{"compound": "RuAg", "space_group": "Pmmn, #59", "method": "GGA-PBE", "electronic density of states near the Fermi level (within about 0.4 eV) [states/eV per atom]": 0.987}
{"compound": "Au3InO2", "space_group": "Pmma, #51", "method": "SCAN", "electronic density of states near the Fermi level (within about 0.4 eV) [states/eV per atom]": 0.174}
{"compound": "Ni7IrSi8", "space_group": "Cm, #8", "system": "under an applied pressure of 6 GPa", "method": "GGA-PBE", "electronic density of states near the Fermi level (within about 0.4 eV) [states/eV per atom]": 0.256}
{"compound": "molybdenum diboride (MoB2)", "space_group": "P63/mmc, #194", "system": "under an applied pressure of 8 GPa", "method": "GGA-PBEsol", "electronic density of states near the Fermi level (within about 0.4 eV) [states/eV per atom]": 0.272}
{"compound": "AgO2", "space_group": "Fd-3m", "method": "r²SCAN", "remark": "doubtful", "electronic density of states near the Fermi level (within about 0.4 eV) [states/eV per atom]": 1.032}
{"compound": "HfNb2N3", "space_group": "P2/m", "system": "at 5 GPa", "method": "WC", "electronic density of states near the Fermi level (within about 0.4 eV) [states/eV per atom]": 0.395}
{"compound": "Sn4Cu3Au4Pd", "space_group": "C2/m, #12", "method": "r²SCAN+D3(BJ)-ATM", "electronic density of states near the Fermi level (within about 0.4 eV) [states/eV per atom]": 0.311}
{"compound": "NbZrHf2O8", "space_group": "P-4m2, #115", "method": "DFT-LDA", "remark": "doubtful", "electronic density of states near the Fermi level (within about 0.4 eV) [states/eV per atom]": 0.262}
{"compound": "LiFeNbO4", "space_group": "Imma", "method": "revPBE", "electronic density of states near the Fermi level (within about 0.4 eV) [states/eV per atom]": 0.379, "spin polarization near the Fermi level [%]": -89.75, "highest spin moment of any atom [μB]": 3.708}
{"compound": "Co8Sb3As", "space_group": "P4mm, #99", "system": "moments aligned ferromagnetically", "method": "DFT-LDA", "electronic density of states near the Fermi level (within about 0.4 eV) [states/eV per atom]": 1.426, "spin polarization near the Fermi level [%]": -34.98, "highest spin moment of any atom [μB]": 0.997}
{"compound": "Zn3Ni4La2Ge3", "space_group": "P6/mmm, #191", "system": "biaxially strained by +2.4% in the (0001) plane", "method": "AM05", "electronic density of states near the Fermi level (within about 0.4 eV) [states/eV per atom]": 0.580}
{"compound": "Al3Ga3N4As2", "space_group": "Pmm2, #25", "method": "BLYP", "electronic density of states near the Fermi level (within about 0.4 eV) [states/eV per atom]": 0.116}
{"compound": "Ti2MoHfO8", "space_group": "Cmmm, #65", "method": "TPSS", "electronic density of states near the Fermi level (within about 0.4 eV) [states/eV per atom]": 0.274, "spin polarization near the Fermi level [%]": 70.73, "highest spin moment of any atom [μB]": 1.366}
{"compound": "Hf3Ti3C4Si2", "space_group": "P3m1, #156", "method": "DFT-LDA", "electronic density of states near the Fermi level (within about 0.4 eV) [states/eV per atom]": 0.285}
{"compound": "Ni2FeMn", "space_group": "Pmmm, #47", "system": "biaxially strained by +1% in the (001) plane", "method": "AM05", "electronic density of states near the Fermi level (within about 0.4 eV) [states/eV per atom]": 0.972, "highest spin moment of any atom [μB]": 2.887}
{"compound": "VNb2Ti3N6", "space_group": "Amm2, #38", "system": "biaxially strained by -1.5% in the (001) plane", "method": "r²SCAN", "electronic density of states near the Fermi level (within about 0.4 eV) [states/eV per atom]": 0.435, "ΔE vs. the undeformed cell [meV/atom]": 9.789, "direction-averaged in-plane stress σ_ip (positive for tension) [GPa]": -10.73}
{"compound": "ScBAs2", "space_group": "Cm, #8", "method": "GGA-PBE", "electronic density of states near the Fermi level (within about 0.4 eV) [states/eV per atom]": 0.257}
{"compound": "vesignieite (BaH2Cu3V2O10)", "space_group": "C2/m, #12", "system": "biaxially strained by +1% in the (010) plane", "method": "GGA-PBE", "electronic density of states near the Fermi level (within about 0.4 eV) [states/eV per atom]": 0.433, "ΔE vs. the undeformed cell [meV/atom]": 1.199, "direction-averaged in-plane stress σ_ip (positive for tension) [GPa]": 1.306}
{"compound": "Si6C5Ge", "space_group": "P3m1, #156", "system": "under an applied pressure of 3 GPa", "method": "GFN1-xTB (tight binding)", "electronic density of states near the Fermi level (within about 0.4 eV) [states/eV per atom]": 0.184}
{"compound": "GaMn3Li2O8", "space_group": "R-3m, #166", "system": "under an applied pressure of 16 GPa", "method": "LAK", "electronic density of states near the Fermi level (within about 0.4 eV) [states/eV per atom]": 0.176, "spin polarization near the Fermi level [%]": -90.81, "highest spin moment of any atom [μB]": 2.565}
{"compound": "WHfO4", "space_group": "Pmn21, #31", "system": "biaxially strained by +1.2% in the (001) plane", "method": "WC", "electronic density of states near the Fermi level (within about 0.4 eV) [states/eV per atom]": 0.370, "ΔE vs. the undeformed cell [meV/atom]": 2.559, "direction-averaged in-plane stress σ_ip (positive for tension) [GPa]": 2.844}
{"compound": "Pd3Rh3SbBi5", "space_group": "Cm, #8", "system": "[010] axis strained uniaxially by +2.4%", "method": "GGA-PBE", "electronic density of states near the Fermi level (within about 0.4 eV) [states/eV per atom]": 0.588, "ΔE vs. the undeformed cell [meV/atom]": 2.786, "tension-positive uniaxial stress [GPa]": 1.784}
{"compound": "AgInO", "space_group": "Cmme, #67", "method": "MS2", "electronic density of states near the Fermi level (within about 0.4 eV) [states/eV per atom]": 0.133}
{"compound": "MnGa4", "space_group": "Im-3m", "system": "+2.4% biaxial strain in the (001) plane, other dimensions held", "method": "GGA-PBEsol", "remark": "doubtful", "electronic density of states near the Fermi level (within about 0.4 eV) [states/eV per atom]": 0.370, "ΔE vs. the undeformed cell [meV/atom]": 13.82}
{"compound": "NbZrN2", "space_group": "R-3m, #166", "method": "LAK", "electronic density of states near the Fermi level (within about 0.4 eV) [states/eV per atom]": 0.362}
{"compound": "NiCoRuGe6", "space_group": "C2/c, #15", "method": "GGA-PBE", "electronic density of states near the Fermi level (within about 0.4 eV) [states/eV per atom]": 0.484, "E − E(Imm2 ordering) [meV/atom]": 0.064}
{"compound": "ZrPt3Se5Te3", "space_group": "P3m1", "method": "r²SCAN", "remark": "doubtful: the average over energy may be far from the value at the Fermi level itself, and can even change the other way", "electronic density of states near the Fermi level (within about 0.4 eV) [states/eV per atom]": 0.285}
{"compound": "Bi2HfSrSb2", "space_group": "Aem2, #39", "method": "GGA-PBEsol", "electronic density of states near the Fermi level (within about 0.4 eV) [states/eV per atom]": 0.523}
{"compound": "Zr3HfSe8", "space_group": "R-3m, #166", "system": "shear strain of +1.8% between the [0001] and [1-100] directions", "method": "r²SCAN", "electronic density of states near the Fermi level (within about 0.4 eV) [states/eV per atom]": 0.307, "ΔE vs. the undeformed cell [meV/atom]": 0.742, "τ_shear [GPa]": 0.584}
{"compound": "Pb3CuZr5", "space_group": "P63/mcm, #193", "method": "DFT-LDA", "electronic density of states near the Fermi level (within about 0.4 eV) [states/eV per atom]": 0.793}
{"compound": "Sn2MoNbS8", "space_group": "Pmm2, #25", "system": "biaxially strained by +1.5% in the (010) plane", "method": "PBE+D3(BJ)", "electronic density of states near the Fermi level (within about 0.4 eV) [states/eV per atom]": 0.428, "ΔE vs. the undeformed cell [meV/atom]": 3.816, "direction-averaged in-plane stress σ_ip (positive for tension) [GPa]": 2.118}
{"compound": "Hf3Nb2Se8Te2", "space_group": "P3m1", "system": "on the lattice of Hf3V2Se8Te2", "method": "r²SCAN+rVV10", "electronic density of states near the Fermi level (within about 0.4 eV) [states/eV per atom]": 0.373}